Computed values

When a Ga atom (neighbours O at 1.79, 1.82, 1.86 and 1.88 Å; nearest metal Ga at 3.10 Å; 4.55 Å from the defect) at an O vacancy (charge +1; the missing O was bonded to 2 Ga and 2 Zn; nearest metals Ga at 1.8 Å, Zn at 2.1 Å, Ga at 2.4 Å, Zn at 2.5 Å and Ga at 3.4 Å) in amorphous ternary oxide containing gallium and zinc in a mole ratio of 2 to 1 is calculated with HSE06 on r²SCAN geometries (remark: a learned potential made the glass; this form is never the stable one in HSE06), the s contribution to the local spin moment in the PAW sphere is 0.003 electrons, the atomic p spin population (PAW sphere) is 0.003 electrons and the d-orbital spin population in the atom's PAW sphere is 0.001 electrons.
We ran transition-state theory on rev-vdW-DF2//r²SCAN+rVV10 on the reaction Mo(CO)6 → Mo(CO)5* + CO at a full inhibitor layer of butanoic acid (bound by nPrCOOH + OH* → C4H7O2* + H2O; 3.4 per nm²) on OH-terminated amorphous SiO$_{2}$ (4.1 OH nm⁻²) (lateral cell area 1.45 nm², under 10 Pa of gas) (remark: not checked against measurements; one patch of a glass that a learned potential made; the slab has a lower form; with estimated vibrations) and found that its base-10 logarithm of the unimolecular rate constant from the adsorbed state in s⁻¹ at 250 °C is -3.5.
When a silicon dopant on a nitrogen site in tetragonal dimolybdenum nitride (space group I4$_{1}$/amd, #141) (rich limits from the elemental reference phases or the onset of spontaneous vacancy formation, neglecting secondary compound phases) is calculated with optB86b-vdW on r²SCAN geometries (remark: not checked against measurements; the host's order may not be its lowest; the perfect host can distort, which makes this less sure), the Si impurity formation energy in the Mo-rich limit, referenced to bulk Si is 3.70 eV and the Si impurity formation energy in the N-rich limit, referenced to bulk Si is 4.21 eV.
We ran optB88-vdW//rev-vdW-DF2 on Ni(CH$_{2}$CHCH$_{2}$)$_{2}$ on the Al/Ni-terminated (110) surface of NiAl (remark: the same calculation in rev-vdW-DF2 missed its lab check on binding energies) and found that its harmonic Gibbs free energy of adsorption at 10 Pa and 200 °C is 0.34 eV, its harmonic Gibbs free energy of adsorption at 10 Pa and 300 °C is 0.62 eV and its harmonic Gibbs free energy of adsorption at 10 Pa and 400 °C is 0.90 eV.
We ran r²SCAN+rVV10 on wurtzite-type GaN with scandium on 16.7% of the cation sites, segregated to every second (0001) plane (mechanically free, Ga$_{40}$Sc$_{8}$N$_{48}$ cell, lowest of the unconstrained pathways found for reversing the polarization of 48 formula units) and found that its V/N$_{cation}$ at the transition state is 24.13 Å³, its c/a ratio at the saddle point is 1.631 and its calculated E$_{gap}$ (at the transition state) is 2.33 eV.
We ran r²SCAN+rVV10 on the reaction Ru(chd)(CO)3 → Ru(chd)(CO)3* (between the inhibitors; Ru(chd)(CO)3 = tricarbonyl(1,3-cyclohexadiene)ruthenium) at a full inhibitor layer of (dimethylamino)trimethylsilane (bound by SiMe3(NMe2) → SiC5H14N* + ½ H2; 1.9 per nm²) on bare Ru(0001) (1.57 nm² cell) (remark: not checked against measurements; the inhibitors move aside, over an unknown barrier; the top may be a constrained point on the way into the layer) and found that its apparent activation energy relative to the separated reactants is -0.50 eV and its activation energy E$_{a}$ referenced to the adsorbed state is 0.01 eV.
We ran PBE0-D3(BJ)/SMD//B3LYP-D4 with 12 explicit outer waters on the aqueous complexation of the [Ni(C$_{2}$H$_{4}$NO$_{2}$)(H$_{2}$O)$_{4}$]⁺ cation by the C$_{2}$H$_{4}$NO$_{2}$⁻ anion to produce [Ni(C$_{2}$H$_{4}$NO$_{2}$)$_{2}$(H$_{2}$O)$_{2}$] + 2 H$_{2}$O (ligand, in any protonation state: glycinate) (remark: the same calculation in ωB97M-V/SMD missed its lab check; the method's mean absolute error on like measurements is 2.2 log units) and found that its base-10 logarithm of the binding constant K at 25 °C is 4.7.
When the reaction N-H* + N-Hf(NMe2)3* → (N)2Hf(NMe2)2* + HNMe2 (later ligand exchange; following N-H* + Hf(NMe2)4 → N-Hf(NMe2)3* + HNMe2; the grafted Hf is bonded to one NH and one NH2 of the surface) on β-Si$_{3}$N$_{4}$(0001) substrate with reactive-site densities of 6.0 NH$_{2}$/nm² and 6.0 NH/nm² (1.50 nm² supercell) is calculated with HSE06-D3(BJ)//r²SCAN+rVV10 (remark: not checked against measurements), the reaction energy with products at infinite separation is 0.73 eV, the reaction energy to separated products at the most favourable site found is 0.31 eV, the surface reaction energy excluding product desorption is 0.02 eV and the desorption energy of the gaseous product is 0.72 eV.
We ran optB88-vdW//rev-vdW-DF2 on the splitting of surface-bound SiCl$_{2}$I into surface-bound SiCl$_{2}$ and one iodine adatom on the molybdenum/silicon-terminated (110) face of tetragonal MoSi$_{2}$ (remark: the same calculation in rev-vdW-DF2 missed its lab check; the top lies below the separated reactants or products) and found that its activation barrier relative to the adsorbed reactant is 0.02 eV.
We ran optB88-vdW//rev-vdW-DF2 on *CH$_{3}$NH → *CH$_{3}$N + *H on the Al/Rh-terminated RhAl(110) facet (remark: the same calculation in rev-vdW-DF2 missed its lab check) and found that its activation barrier relative to the adsorbed reactant is 0.88 eV.
We ran PBE0-D3(BJ) on the gas-phase reaction WCl4 + SiH4 → WHCl3 + SiH3Cl and found that its modulus of the imaginary harmonic frequency of the transition structure is 142 cm-1, its transition-state Si-H bond length (bond being broken) is 1.797 angstrom, its transition-state W-Cl bond length (bond being broken) is 2.440 angstrom, its forming W-H bond length in the transition state is 1.714 angstrom and its forming Cl-Si bond length in the transition state is 2.543 angstrom.
When migration of the phosphorus interstitial in zincblende gallium arsenide (path: the lowest for long-range travel, charge -1) is calculated with DFT-PBEsol, the migration energy barrier is 0.77 eV.
We ran rev-vdW-DF2 on the reaction CO2* → CO* + O* on Al-terminated RuAl(100) precovered with 16.7 O per nm² (1.07 nm² cell) (remark: the layer has a lower arrangement that the search missed; the surface itself rearranges; the layer rearranges into a lower form than its reference; a reactant or product has no intact minimum) and found that its breaking O-C bond distance at the TS is 1.55 angstrom, its TS imaginary mode frequency with a frozen slab (absolute value) is 171 cm-1 and its Bader charge on the adsorbate in the transition state (net) is -1.60 e.
When the entrance-channel complex of the gas-phase ReCl$_{5}$ + Si$_{2}$H$_{6}$ → ReHCl$_{4}$ + SiH$_{3}$SiH$_{2}$Cl exchange reaction (triplet state) is calculated with ωB97M-V//ωB97X-D3(BJ) (ωB97X-V for some structures) (remark: not checked against measurements; strong spin-orbit coupling is left out), the enthalpy relative to the separated reactants at 298 K is -9.1 kJ mol⁻¹.
When the reaction [C6H17N2Si]* + Mo(cht)(CO)3 → [C6H17N2Si]Mo(cht)(CO)2* + CO (Mo(cht)(CO)3 = tricarbonyl(cycloheptatriene)molybdenum) at a full inhibitor layer of bis(dimethylamino)dimethylsilane (bound by SiMe2(NMe2)2 → SiC6H17N2* + ½ H2; 2.0 per nm²) on clean Mo(110) (surface cell area 1.54 nm²) is calculated with r²SCAN+rVV10 (remark: not checked against measurements), the ΔE$_{r}$ for forming the adsorbed products from the non-interacting reactants is 0.76 eV and the reaction energy between isolated reactants and isolated products is 0.91 eV.
We ran LAK ΔSCF on r²SCAN geometries on an In atom (with a share of the trapped electrons; neighbours O at 2.09, 2.18, 2.25 and 2.35 Å; nearest metal In at 2.94 Å; 1.82 Å from the defect) at an O vacancy (charge 0; the missing O was bonded to 2 In and 1 Ga; nearest metals In at 1.6 Å, In at 1.8 Å, Ga at 2.8 Å, In at 3.2 Å and In at 3.9 Å) in amorphous oxide with a metal composition of In:Ga:Zn = 4:1:1 (remark: not checked against measurements; a learned potential made the glass; includes a lasting rearrangement of the glass) and found that its XPS chemical shift ΔE$_{b}$ of the In 3d level relative to its mean in the defect-free film is -0.64 eV.